We ran TASK on r2SCAN geometries on the intrinsic stacking fault on (111) in ZnS in F-43m (under 3% tensile strain along the plane's normal, counting the work against that constant stress, repeated every 45 Å) (remark: not checked against measurements; a shift away from the gap comes only from the repetition) and found that its calculated band gap narrowing is -0.006 eV, its valence band edge relative to the perfect crystal's is 0.003 eV and its conduction band edge relative to the perfect crystal's is 0.010 eV.
We ran r2SCAN on r2SCAN+rVV10 geometries on one He atom in vitreous SiO$_2$ (at one cell's bottleneck, in a ring of 7 Si and 7 O atoms, centred 2.29 Å from the nearest atom of the undisturbed glass, closest contact He to O 2.38 Å) (remark: not checked against measurements; a learned potential made the glass) and found that its barrier to permeation (highest point of the easiest path through the glass, relative to the free gas) is 0.23 eV and its barrier to diffusion (highest point of the easiest path through the glass, relative to the lowest site) is 0.23 eV.
When the La$_\text{Hf}$ defect in monoclinic HfO$_2$ (charge -1, no free-carrier scattering, 1e20 defects/cm³) is calculated with r2SCAN + T-matrix and Boltzmann transport (remark: this method missed its lab check on dopants that give free carriers; the defect's scattering is probably a little low; the host's anharmonic force constants fit less well than usual), the mean phonon-defect scattering rate (1.5 THz) is 4.5 ns⁻¹, the mean phonon-defect scattering rate (2 THz) is 17 ns⁻¹, the mean phonon-defect scattering rate (3 THz) is 56 ns⁻¹, the mean phonon-defect scattering rate (4 THz) is 63 ns⁻¹, the mean phonon-defect scattering rate (6 THz) is 71 ns⁻¹ and the mean phonon-defect scattering rate (8 THz) is 110 ns⁻¹.
When an O atom (bonded to 2 In, 1 Ga and 1 Zn; 2.92 Å from the defect) at an O vacancy holding two H (charge 0; as two H on metals; the missing O was bonded to 2 Ga and 1 Zn; nearest metals Ga at 1.9 Å, Zn at 2.1 Å, Ga at 2.2 Å, In at 3.4 Å and Ga at 3.7 Å) in amorphous InGaZnO4 of low density (5.24 g/cm³) is calculated with HSE06 on r2SCAN geometries (remark: such values missed their lab check; a learned potential made the glass), the quadrupole coupling C_Q of ¹⁷O is 2.40 MHz.
We ran r2SCAN+rVV10 on the reaction NH3(g) → NH2* + H* (dissociative adsorption) at the two atoms of one dimer (bare Si and bare Si) on otherwise H-covered Si(001) with a (2×1) reconstruction (2.36 nm² cell) (remark: not checked against measurements) and found that its adsorption energy before reaction (negative if bound) is -1.41 eV and its reaction energy (from the separated reactants to the product) is -2.45 eV.
We ran RPBE//rev-vdW-DF2 on the reaction TaHCp2* → TaCp2* + H* on Si-terminated TaSi2(10-12) (remark: this method puts whole depositions too far uphill) and found that its reaction energy (each species adsorbed separately) is 0.34 eV.
When subsurface interstitial C under the stepped Mo(321) surface (1.8 C atoms/nm², most stable site up to 2.15 Å deep) is calculated with rev-vdW-DF2, the vibrational frequency of C in the fixed host (lowest of three modes) is 528 cm⁻¹, the vibrational frequency of C in the fixed host (middle of three modes) is 549 cm⁻¹ and the vibrational frequency of C in the fixed host (highest of three modes) is 782 cm⁻¹.
When a surface Ni atom (bonded to 4 Si; level with the surface's top heavy atom; one of 4 alike) of NiSi(010) (clean surface, Pnma indexing, b = shortest axis) is calculated with PBEsol ΔSCF on r2SCAN+rVV10 geometries (remark: its lab check passed, but had no case like this; the thin slab distorts; the surface is metastable, as it has a lower form; its calibration, in a metal, may not carry over), the core-level Ni 2p3/2 binding energy (from the Fermi level, calibrated to one measured line) is 852.86 eV.
We ran harmonic transition-state theory on r2SCAN+rVV10//rev-vdW-DF2 on the reaction between adsorbed cyclo[C(CH(CH$_2$)(CH$_3$))CHCC(CH$_3$)(O)CHCH] and adsorbed O that yields adsorbed cyclo[C(CH(CH$_2$)$_2$)CHCC(CH$_3$)(O)CHCH] and OH on Ru(10$\bar{1}$5) (remark: the same calculation in rev-vdW-DF2 missed its lab check on barriers) and found that its log10 of the forward rate constant in s⁻¹ (200 °C, per site at unit coverages) is -5.3, its log10 of the forward rate constant in s⁻¹ (300 °C, per site at unit coverages) is -2.3, its log10 of the forward rate constant in s⁻¹ (400 °C, per site at unit coverages) is -0.1 and its log10 of the backward rate constant in s⁻¹ (300 °C, per site at unit coverages) is 1.1.
When the removal of NH$_2$ from gaseous SnH(NH$_2$) to leave SnH is calculated with ωB97M-V//ωB97X-D3(BJ) (remark: not checked against measurements), the bond dissociation energy at 0 K is 3.17 eV.
We ran HSE06 on a Si atom (bonded to 4 C at 1.88 to 1.97 Å; bonded to the added C; 0.7 Å into the 4H-SiC from the interface at the Si face (0001) of 4H-SiC) at interstitial C (charge 0; 1.0 Å into the amorphous SiO2 from the interface at the Si face (0001) of 4H-SiC) in a stack of SiO$_2$ on the (0001) and (000-1) surfaces of 4H-SiC (remark: one small model of the interface; a bond of the stack has broken) and found that its intrinsic-atomic-orbital (IAO) charge of Si (ground state) is 1.01 e.
When the reaction Si-O + H2O → Si-OH + H-O of one molecule with one Si-O bond in borophosphosilicate glass (Si$_{28}$B$_6$P$_4$O$_{75}$, B:P:Si = 3:2:14) (at one 1.62 Å bond picked for a low transition state, with the attacked Si bonded to 4 O, and the leaving O to 2 Si at an angle of 144° to the bond) is calculated with transition-state theory on r2SCAN+rVV10 (remark: not checked against measurements; the glass is a bond-switching model; no tunnelling or back reaction), the log10 of the prefactor in s⁻¹ (including the zero-point term, 900 °C) is 11.4.
We ran GGA-PBEsol on Hf-substituted perovskite SrTiO$_3$ (1 Hf on Ti sites per 4 formula units) ((111) film at -2% biaxial strain, space group P1, pseudocubic axes a ≤ b ≤ c) (remark: not checked against measurements; for one orientation of the dopants) and found that its lattice constant a is 3.890 Å, its lattice constant b is 3.903 Å, its lattice constant c is 3.931 Å, its volume per formula unit is 59.63 Å³, its mean bond angle at the anions that join octahedra is 165.7 degrees and its largest deviation of a cell angle from 90° is 1.6 degrees.
We ran HSE06 on antimony hopping between interstitial positions in 4H-SiC (path: the lowest for long-range travel within one plane, charge +3) (remark: a rival form or path lies close; not checked against measurements) and found that its lowest principal value of the saddle's elastic dipole less the ground state's orientation average (positive if it expands the crystal) is -3.5 eV, its middle principal value of the saddle's elastic dipole less the ground state's orientation average (positive if it expands the crystal) is -3.1 eV and its highest principal value of the saddle's elastic dipole less the ground state's orientation average (positive if it expands the crystal) is 14.5 eV.
We ran r²SCAN on an In atom (bonded to 5 O; 3.53 Å from the defect) at interstitial H (charge +1; as a hydroxyl; nearest metals In at 2.8 Å, Ga at 2.9 Å, In at 2.9 Å, In at 3.1 Å and In at 3.1 Å) in amorphous InGaO_x (In/Ga = 3/1) (remark: such values missed their lab check, which had only other elements; a learned potential made the glass; includes a lasting rearrangement of the glass) and found that its quadrupole coupling C_Q of ¹¹⁵In is 100 MHz and its field-gradient asymmetry η is 0.54.
When S solute at the fcc Rh Σ3 (111)[1$\bar{1}$0] STGB (coherent twin) (substituting for Rh, 3.2 solute atoms per nm²) is calculated with r2SCAN + Landauer transport (remark: this method missed its lab check on pure metals' clean boundaries; may not be converged), the specific resistance added to the clean boundary's is 0.253 fΩ m², the specific resistance is 0.327 fΩ m², the mean electron reflection probability is 42.0 % and the Landauer conductance per area is 1.285 ×10¹⁵ S/m².
We ran HSE06 on an N dangling bond (backed by two Si) near the interface of Si4O5N2 on Si(001) (3.7 Å into the amorphous Si4O5N2 from interface 2, total charge 0, reaction: N• + H2 → N-H + H) (remark: one path at one site in one model; not checked against measurements) and found that its energy of the final state relative to the neutral dangling bond alone and H2 in the gas is -0.52 eV and its reaction energy from separated reactants to separated products is -0.62 eV.
When the Mn$_\text{i}$ defect in tetragonal ZrO$_2$ in P4$_2$/nmc is calculated with HSE06 (remark: a lower state may be missing; less sure for a partly filled d or f shell; a charge may not be stable; the host's gap may be too narrow; this method missed its lab check), the transition level above valence band (0/-1) is 5.68 eV and the transition level below conduction band (0/-1) is 0.06 eV.
We ran rev-vdW-DF2 on an adlayer of NH on Cu(111) (0.9 nm² cell) (remark: at best metastable in rev-vdW-DF2) and found that its work function (15.5 per nm²) is 2.83 eV and its mean Bader charge per adsorbate (15.5 per nm²) is -0.56 e.
We ran r2SCAN on HSE06 geometries on the (H$_\text{i}$–Ge$_\text{Al}$) defect complex in α-Al$_2$O$_3$ in R$\bar{3}$c (charge +1, spin 1/2, about C1 symmetry, nucleus: O with 3 Al at 1.84 to 1.96 Å and 1 Ge at 1.94 Å, 1.94 Å from the atom with the most spin) (remark: this charge is never the stable one) and found that its quadrupole coupling eQVzz/h of ¹⁷O is 2.87 MHz and its net spin on the atom (in its Voronoi cell) is 0.124 electrons.
When S on Se's site in free-standing monolayer SnSe (puckered) is calculated with HSE06 (remark: such sites, shapes and spins missed their lab check), the net spin moment (charge 0) is 0.0 μB, the distance from the S atom to its nearest neighbour, Sn (charge 0) is 2.56 Å, the Bader charge of the S atom (charge 0) is -1.05 e, the net spin moment (charge -2) is 0.0 μB, the distance from the S atom to its nearest neighbour, Sn (charge -2) is 2.52 Å and the Bader charge of the S atom (charge -2) is -1.06 e.
We ran rev-vdW-DF2 on SiClN(CH$_3$)$_2$ adsorbed on Ni-terminated δ-Ni$_2$Si(100) (axes b < a < c) (remark: this method missed its lab check) and found that its formation energy (against CH4(g), NH3(g), SiH4(g), HCl(g) and H2(g)) is -1.17 eV.
When the gas-phase dissociative ionization e⁻ + TiCl(NMe2)2 → TiCl(NMe2)⁺ + NMe2 + 2 e⁻ is calculated with r2SCAN-D4//ωB97X-D3(BJ) (remark: not checked against measurements), the thermochemical threshold energy at 0 K is 10.10 eV.
We ran LDA on an 8-layer WSe$_2$ slab with the stacking sequence AbA BcB CaC AbA BcB CaC AbA BcB (sites lettered from the bottom, anions in capitals) (remark: not checked against measurements) and found that its lattice constant (fixed at the lone layer's) is 3.252 Å, its electrostatic potential step (vacuum above minus below) is -461.3 mV and its out-of-plane 2D polarization (positive upward) is -4.084 pC/m.